We ran DFT (PBEsol) on Pb2SnS2Se (space group Imm2) ((001) in-plane biaxial strain of -3%) and found that its E_strained − E_unstrained is 17.19 meV/atom and its avg. in-plane stress (+ = tension) is -3.657 GPa.
When ordered Mg0.2Zn0.8S0.6Se0.4 (space group R3m) (+2.4% uniaxial strain parallel to [1-100]) is calculated with revTPSS, the calculated smallest valence-to-conduction band gap at the same k-point is 1.529 eV.
When a two-dimensional crystal of FeGaO2I2 is calculated with HSE06 hybrid DFT (remark: doubtful: the k-points may have missed a band edge, or a crossing of bands), the calculated Eg is 1.7 eV.
We ran r2SCAN+rVV10 on bismuth(I) bromide (space group C2/m) (at the lattice parameters of BiI) and found that its conduction-band effective mass is 0.25 m₀.
We ran r2SCAN meta-GGA on W2NbCN2 (space group Cm) (Cm order with 56% unlike pairs) and found that its atomic volume is 11 Å³ per atom.
We ran GFN1-xTB (tight binding) on ordered Ge0.125Si0.875 (space group Amm2) (+0.5% uniaxial strain parallel to [001]) and found that its lowest ω_opt(Γ) (< 0 if imaginary) is 77.08 cm^-1.
We ran DFT-LDA on ZnGa2GeO6 (space group P-6m2) and found that its mean density of states in a window of roughly ±0.2 eV centred on EF is 0.067 states/eV per atom.
When ordered BaHf0.25Zr0.25Ti0.5O3 (space group Amm2) ((100) in-plane biaxial strain of +1%) is calculated with DFT (PBE), the E_strained − E_unstrained is 2.169 meV/atom and the avg. in-plane stress (+ = tension) is 2.396 GPa.
We ran DFT (PBEsol) on TiNiSi2 (space group P4/mmm) and found that its bulk modulus B0 is 170 GPa.
When GaB3P4 (space group P-43m) is calculated with PBE+D3(BJ), the polycrystalline shear modulus in the Voigt-Reuss-Hill approximation is 110.4 GPa, the modulus of elasticity (Hill average) is 261.9 GPa, the single-crystal elastic constant C11 is 258.1 GPa, the single-crystal elastic constant C12 is 79.40 GPa and the single-crystal elastic constant C44 is 127.3 GPa.
We ran HSE06@PBE on lead(II) zirconate (space group Amm2) ((100) in-plane biaxial strain of -3%) and found that its calculated Eg is 3.7 eV.
When Hf3Ti5N8 (space group P2/m) is calculated with DFT (PBEsol), the formation energy per atom is -1.9 eV atom⁻¹.